ωB97M-V//ωB97X-D3(BJ) gives the process ZrFCl₃(g) + e⁻ → ZrCl₃(g) + F⁺(g) + 2e⁻ (remark: not checked against measurements) a thermochemical threshold energy at 0 K of 23.91 eV.